## 3C-SiC (110) contacted by HfNi2Ga
r2SCAN meta-GGA results
specific interface energy γi: 1.80 J/m2

## ScGe2 (010)/cubic C (100) interface
r2SCAN+rVV10 results
smallest cross-interface atomic separation: 1.99 Å

## Hf-ended SrHfO3 (101) covered by W (110)
r2SCAN+rVV10 with HSE06 band edges results
n-type SBH: 1.99 eV

## bismuth occupying the arsenic site at the boundary between the Al0.5Ga0.5As layer and the underlying GaAs(001), 0.78·10¹⁴ at./cm²
r2SCAN meta-GGA results
E_seg (relative to bulk GaAs): 0.00 eV
E_seg (relative to bulk Al0.5Ga0.5As): -0.19 eV
shift of the VBO and CBO (Al0.5Ga0.5As − GaAs): 0.00 eV

## I4/mmm MoSi2(001) on P63mc AlN(10-10)
r2SCAN+rVV10 results
remark: this method failed a lab check: work of separation
ideal work of separation (W_sep): 2.60 J/m2

## InAs (100) contacted by TiPt8
r2SCAN with HSE06 band edges results
remark: this method failed its lab check
n-type SBH: -0.27 eV
p-type SBH: 0.52 eV

## largely disordered Lu/HfSiO4 stack, with 7 O/nm² at the interface
r2SCAN with HSE06 band edges results
remark: a learned potential made the glass; doubtful
p-type SBH: 5.118 eV

## C2/m In2Si2O7(010) on Fm-3m PbS(111)
r2SCAN+rVV10 results
ideal work of separation (W_sep): 1.09 J/m2
smallest cross-interface atomic separation: 2.31 Å
potential step due to the interface dipole: 0.66 eV

## largely disordered CdTa on amorphous ZrO2 with 7 O/nm² between them
r2SCAN meta-GGA results
remark: a learned potential made the glass; this method failed its lab check
eWF: 4.127 eV

## NiSb on H-terminated diamond(110)
r2SCAN with HSE06 band edges results
remark: this method failed its lab check
n-type SBH: 4.87 eV
p-type SBH: 0.43 eV

## AlBa/Al2O3 stack
r2SCAN with HSE06 band edges results
remark: a learned potential made the glass; doubtful
p-type SBH: 5.099 eV

## GaN (0001) contacted by MoNi4
r2SCAN with HSE06 band edges results
remark: this method failed its lab check
n-type SBH: 1.26 eV
p-type SBH: 1.89 eV

## Ti2AlN (0001)/HfS2 (0001) interface
r2SCAN+rVV10 results
remark: this method failed a lab check: work of separation
ideal work of separation (W_sep): 2.36 J/m2

## Pm-3m Ba3SnO(111) on P63/mmc MoTe2(0001)
r2SCAN+rVV10 results
smallest cross-interface atomic separation: 3.44 Å
potential step due to the interface dipole: -1.60 eV

## Ru7B3 (11-20)/InBr (110) interface
r2SCAN+rVV10 results
remark: this method failed a lab check: work of separation
ideal work of separation (W_sep): 1.60 J/m2

## Fd-3m LaPt2(110) on Fd-3m La2Zr2O7(110)
r2SCAN+rVV10 with HSE06 band edges results
remark: this method failed a lab check: a barrier's change between two metals on one substrate
n-type SBH: 1.33 eV
p-type SBH: 4.22 eV

## orthorhombic perovskite BaTiO3 (100)/Cu2ZnGeSe4 (001) heterojunction
r2SCAN+rVV10 with HSE06 band edges results
VBO (BaTiO3 relative to Cu2ZnGeSe4): -2.10 eV
CBO (BaTiO3 relative to Cu2ZnGeSe4): 0.62 eV

## Immm LiC(101) on Fd-3m Ge(110)
r2SCAN+rVV10 results
ideal work of separation (W_sep): 0.59 J/m2
smallest cross-interface atomic separation: 1.99 Å
potential step due to the interface dipole: -1.31 eV

## I4/mmm Y2BiO2(001) on P21/m HfSe3(001)
r2SCAN+rVV10 results
remark: this method failed a lab check: work of separation
ideal work of separation (W_sep): 2.44 J/m2

## AlSb (110)/InAs (110) interface, fit 2
r2SCAN+rVV10 results
ideal work of adhesion: 0.87 J/m2
min. cross-interface atomic distance: 2.47 Å
interface dipole barrier: 0.07 eV

## CdZnTe2 (001) contacted by ErZn12
r2SCAN meta-GGA results
specific interface energy γi: 0.69 J/m2

## Fm-3m BaF2(111) on Im-3m Mo(111)
r2SCAN+rVV10 results
remark: this method missed its lab check
film's out-of-plane static permittivity: 7.39

## rock-salt NbN (100)/SrTiO3 (100)
r2SCAN+rVV10 with HSE06 band edges results
remark: this method failed a lab check: a barrier's change between two metals on one substrate
n-type SBH: 0.07 eV
p-type SBH: 3.26 eV

## TbMg (100)/CuCrO2 (1-102) interface
r2SCAN+rVV10 results
smallest cross-interface atomic separation: 2.01 Å
potential step due to the interface dipole: -0.97 eV